compound, system, method, spin population summed over all Al atoms [electrons], spin population summed over all O atoms [electrons], spin population summed over all Ta atoms [electrons]
alpha-aluminum oxide, "point defect Ta_i, 0 charge state, S = 1/2, symmetry close to C1", DD-PBE0 on HSE06 geometries, 0.07, 0.26, 0.68